- SmGa (Cmcm): DFT (r2SCAN) absorption of a small sphere in water (400 to 700 nm) 17 μm²/μm³, absorption of a small sphere in water (700 to 1350 nm) 7.3 μm²/μm³
- Pt₂AlSn₄ (R3̄m): DFT (r2SCAN) absorption of a small sphere in water (400 to 700 nm) 11 μm²/μm³, absorption of a small sphere in water (700 to 1350 nm) 3.5 μm²/μm³